Task: estimate the DFT (PBEsol) result for Ba6AlPbSb (#174).
Answer: volume 41.4 Å³/atom

Task: estimate the rev-vdW-DF2 result for MoVPt2Te8 (#3).
Answer: formation energy -0.25 eV/atom

Task: estimate the PBEsol+DMFT result for Hf4Zr2FeAs2 (#38) (under uniaxial strain of -2% in the [010] direction).
Answer: calculated band gap 0.00 eV

Task: estimate the PET-OMat-S (machine-learned potential) result for UCo4In (F-43m).
Answer: formation energy -0.09 eV/atom